formula  method  remark  thermochemical threshold energy at 0 K [eV]
gas-phase dissociative ionization e⁻ + RuCpH(CO)2 → RuCpH(CO)⁺ + CO + 2 e⁻  ωB97M-V//ωB97X-D3(BJ)  not checked against measurements; far from the other functionals  9.55